Simulation summary

S₃O₈ in #1 by r2SCAN => magnetization M 0.00 μ_B/atom
α-tellurium monoiodide in #2 by r²SCAN+D4 => magnetization M 0.00 μ_B/atom
NaLiCl2 in P4/mmm by r²SCAN+rVV10 => magnetization M 0.00 μ_B/atom
MoO2F2 in R3 by r2SCAN => magnetization M 0.00 μ_B/atom
YZnSi in P63/mmc by r²SCAN+rVV10 => magnetization M 0.00 μ_B/atom
Li₃BaHg₂ in #191 by PBEsol => magnetization M 0.00 μ_B/atom
YCuTe₂ in #156 by r2SCAN => magnetization M 0.00 μ_B/atom
Ca₃CTe in #221 by HSE06 => magnetization M 0.00 μ_B/atom
La₂Ni₂I in #63 by r²SCAN+rVV10 => magnetization M 0.00 μ_B/atom
CoRuZnB₂ in #38 by r²SCAN+rVV10 => magnetization M 0.00 μ_B/atom
AcBi₂O₄Cl in #123 by r2SCAN => magnetization M 0.00 μ_B/atom
Li₂AuSb in #216 by r²SCAN+rVV10 => magnetization M 0.00 μ_B/atom
La₂HgO₄ in #164 by r2SCAN => magnetization M 0.00 μ_B/atom
Li₂In₄S₅ in #164 by r²SCAN+rVV10 => magnetization M 0.00 μ_B/atom
PoS₂ in #164 by r²SCAN+D4 => magnetization M 0.00 μ_B/atom
K₂Cd₃Tl in #212 by r2SCAN => magnetization M 0.00 μ_B/atom
NaInGeTe4 in I-4 by r²SCAN+rVV10 => magnetization M 0.00 μ_B/atom
Ir₂BeGa in #225 by PBE => magnetization M 0.00 μ_B/atom
ThAsTe in #129 by r²SCAN+rVV10 => magnetization M 0.00 μ_B/atom
Y₂RuPd in #225 by r2SCAN => magnetization M 0.00 μ_B/atom
NaH₃S₂ in #12 by r²SCAN+rVV10 => magnetization M 0.00 μ_B/atom
Ba2MgIn2As4 in C222 by HSE06 => magnetization M 0.00 μ_B/atom
Ba₃ONBr in #156 by r²SCAN+rVV10 => magnetization M 0.00 μ_B/atom
ZnBeP₂Se₆ in #146 by r²SCAN+rVV10 => magnetization M 0.00 μ_B/atom
potassium tetrachloroborate in #88 by r²SCAN+rVV10 => magnetization M 0.00 μ_B/atom
NaZnGe in #129 by PBEsol => magnetization M 0.00 μ_B/atom
Li₄ScSeBr₅ in #12 by r2SCAN => magnetization M 0.00 μ_B/atom
Rb₂AgRhI₆ in #164 by r²SCAN+rVV10 => magnetization M 0.00 μ_B/atom
K4Po2Te in R-3m by r²SCAN+rVV10 => magnetization M 0.00 μ_B/atom
ordered BiIn₀.₅Al₀.₅Se₃ in #160 by optB86b-vdW => magnetization M 0.00 μ_B/atom
TlLaSiS₄ in #4 by r2SCAN => magnetization M 0.00 μ_B/atom
RbLiO in #64 by r2SCAN => magnetization M 0.00 μ_B/atom